Formula; Case; Theory; Remark; Initial-state Zn 1s binding-energy shift (relative to its element's mean in the defect-free film) [eV]; Initial-state Zn 1s binding-energy shift (relative to the same atom without the defect) [eV]
a-InGaZnO4 at a low density of 5.53 g/cm³; "Zn atom (bonded to 5 O; to 4 O without the defect; 2.62 Å from the defect) at interstitial H (charge +1; as a hydroxyl; nearest metals Ga at 2.4 Å, Ga at 2.6 Å, Zn at 2.6 Å, Zn at 2.9 Å and Ga at 3.0 Å)"; r²SCAN; "not checked against measurements; a learned potential made the glass; without the cell's charged background, about 0.2 eV higher per unit of positive charge; with the core hole its sign may differ"; -0.21; 0.33